Simulation summary

Calculations on the C_N–O_N pair in aluminium nitride (AlN) (charge 0, atom: O with 4 Al at 1.93 to 2.03 Å, part of the defect) with r2SCAN meta-GGA yield a ground-state partial charge on oxygen from Bader analysis of -1.74 e.

Calculations on an O atom (bonded to H and C, and to Hf of the surface; donating an H bond to F) of intact adsorbed MeOH on fluorinated monoclinic HfO2(-111), with 18.3 F per nm² (coverage 0.76 per nm²) with r2SCAN on r2SCAN+rVV10 geometries (remark: the surface is metastable, as it has a lower form; a bond of the surface opens) yield an initial-state Bader charge of O (no core hole) of -1.25 e, a Bader charge on O in the core-hole state, including the charge of the hole of -0.76 e and an extra electrons in the adsorbate's Bader volumes with the core hole relative to the ground state (overestimate of charge transfer) of 0.18.

With r2SCAN meta-GGA, we obtain for F on O's site next to Ga on In's site in bixbyite In2O3 in Ia-3 (charge +1, on the In site with 6 O at 2.13 to 2.23 Å, atom: O with 1 Ga at 2.00 Å and 3 In at 2.22 to 2.30 Å, 2.0 Å from the defect) a ground-state partial charge on oxygen from Bader analysis of -1.28 e and a Bader charge difference Δq of O (defective minus pristine crystal) of 0.01 e.

Calculations on Y_Si in alpha-quartz silicon(IV) oxide in P3_221 (charge -1) with r2SCAN meta-GGA yield an average Bader charge of 4 O atoms 2.1 Å from the defect center of -1.53 e, a Bader charge on a single Si atom at 3.2 Å from the defect centre of 3.21 e, an average Bader charge of 3 Si atoms 3.3 Å from the defect center of 3.21 e, an average Bader charge of 2 O atoms 3.4 Å from the defect center of -1.62 e, a Bader charge on a single O atom at 3.5 Å from the defect centre of -1.62 e and an average Bader charge of 3 O atoms 3.6 Å from the defect center of -1.62 e.

With r2SCAN meta-GGA, we obtain for P_Al in sapphire (aluminum(III) oxide) (charge -4, atom: O with 3 Al at 1.76 to 2.02 Å, 1 P at 1.81 Å and 1 O at 2.22 Å, 1.8 Å from the defect) a ground-state partial charge on oxygen from Bader analysis of -1.65 e and a Bader charge difference Δq of O (defective minus pristine crystal) of 0.02 e.

With r2SCAN meta-GGA, we obtain for the F_O–Va_N pair in sinoite (disilicon dinitride oxide) (charge -2) a Bader charge on a single O atom at 3.1 Å from the defect centre of -1.64 e, a Bader charge on a single Si atom at 3.1 Å from the defect centre of 3.12 e, a Bader charge on a single N atom at 3.3 Å from the defect centre of -2.32 e, a Bader charge on a single Si atom at 3.3 Å from the defect centre of 3.12 e, a Bader charge on a single N atom at 3.4 Å from the defect centre of -2.30 e and a Bader charge on a single Si atom at 3.6 Å from the defect centre of 2.10 e.

With r2SCAN on r2SCAN+rVV10 geometries, we obtain for an O atom (bonded to C, and to 2 Mo of the surface) of intact adsorbed acetone on Mo(110), with half a layer of O in threefold hollows (2×1) (coverage 0.89 per nm²) an initial-state Bader charge of O (no core hole) of -1.24 e, a Bader charge on O in the core-hole state, including the charge of the hole of -0.80 e and an extra electrons in the adsorbate's Bader volumes with the core hole relative to the ground state (overestimate of charge transfer) of 0.81.

Calculations on Al_Ga in beta-gallium sesquioxide in C2/m (charge 0, on the Ga site with 6 O at 1.94 to 2.07 Å) with r2SCAN meta-GGA yield an average Bader charge of 4 O atoms 1.9 Å from the defect center of -1.40 e, an average Bader charge of 2 O atoms 2.0 Å from the defect center of -1.38 e, an average Bader charge of 2 Ga atoms 3.0 Å from the defect center of 1.99 e, an average Bader charge of 2 Ga atoms 3.1 Å from the defect center of 2.00 e, an average Bader charge of 5 Ga atoms 3.3 Å from the defect center of 1.91 e and a Bader charge on a single O atom at 3.4 Å from the defect centre of -1.30 e.

Calculations on an O atom (bonded to H and C, and to Ga of the surface) of intact adsorbed EtOH on clean GaAs(110) (coverage 0.74 per nm²) with r2SCAN on r2SCAN+rVV10 geometries yield an initial-state Bader charge of O (no core hole) of -1.21 e, a Bader charge on O in the core-hole state, including the charge of the hole of -0.77 e and an extra electrons in the adsorbate's Bader volumes with the core hole relative to the ground state (overestimate of charge transfer) of 0.27.

Calculations on F_O in alpha-quartz germanium(IV) oxide in P3_121 (charge -1) with r2SCAN meta-GGA yield an average Bader charge of 2 O atoms 3.1 Å from the defect center of -1.25 e, a Bader charge on a single Ge atom at 3.1 Å from the defect centre of 2.50 e, an average Bader charge of 2 O atoms 3.2 Å from the defect center of -1.25 e, an average Bader charge of 2 O atoms 3.4 Å from the defect center of -1.25 e, a Bader charge on a single O atom at 3.5 Å from the defect centre of -1.27 e and a Bader charge on a single Ge atom at 3.5 Å from the defect centre of 2.52 e.

Calculations on Va_O in zinc monoxide (ZnO) (charge +2, atom: O with 4 Zn at 1.90 to 2.01 Å, 3.2 Å from the defect) with r2SCAN meta-GGA yield a ground-state partial charge on oxygen from Bader analysis of -1.26 e and a Bader charge difference Δq of O (defective minus pristine crystal) of 0.01 e.

With r2SCAN on r2SCAN+rVV10 geometries, we obtain for an O atom (bonded to Ru) of intact adsorbed RuO4 on clean W(110) (coverage 0.88 per nm²) (remark: partly dissociated, with a bond stretched by over 18%; at best metastable, as a reacted form is lower; a charge-transfer final state, so the main line may lie higher) a Bader charge on O in the core-hole state, including the charge of the hole of -0.52 e and an extra electrons in the adsorbate's Bader volumes with the core hole relative to the ground state (overestimate of charge transfer) of 0.97.

With r2SCAN on r2SCAN+rVV10 geometries, we obtain for an O atom (bonded to Si and Ti of the surface) of reacted N2O (split into N2 (on Ti) and O (on Si and Ti)) on bare C54-phase TiSi2(001) (coverage 0.64 per nm²) (remark: the thin slab distorts; the surface is metastable, as it has a lower form; other products may be lower) an initial-state Bader charge of O (no core hole) of -1.43 e, a Bader charge on O in the core-hole state, including the charge of the hole of -0.91 e and an extra electrons in the adsorbate's Bader volumes with the core hole relative to the ground state (overestimate of charge transfer) of 0.51.

With r2SCAN on r2SCAN+rVV10 geometries, we obtain for an O atom (in ClMoO2; bonded to Mo, and to Ga of the surface) of the adsorbed product of the step MoO2Cl2 → MoO2Cl* + Cl* on clean GaN(10-10) (coverage 1.01 per nm²) (remark: the product may have lower forms) an initial-state Bader charge of O (no core hole) of -0.97 e.

With r2SCAN meta-GGA, we obtain for O occupying an off-center position inside the Ni vacancy in nickel monosilicide (NiSi) in Pnma (MnP type structure, 96-site supercell) a net Bader charge of oxygen of -1.73 e, a minimum O-Si distance of 1.74 Å, a displacement of O from the ideal lattice site of 1.14 Å, a number of atoms in the first coordination shell around O of 3, a relaxation volume of 2.4 Å³ and a lowest principal component of the defect's elastic dipole of -4.1 eV.

With r2SCAN on r2SCAN+rVV10 geometries, we obtain for an O atom (in HO2; bonded to O, and to Zn of the surface; accepting an H bond from O) of reacted H2O2 (split into HO2 (on Zn) and H (on O)) on bare a-InGaZnO4 (coverage 0.86 per nm²) (remark: one small patch, and a learned potential made the glass; other products may be lower) an initial-state Bader charge of O (no core hole) of -0.61 e.